{"compound": "HfBeB", "space_group": "P-6m2", "method": "anisotropic Eliashberg theory in PBEsol", "superconducting temperature by anisotropic Eliashberg theory [K]": 0.3}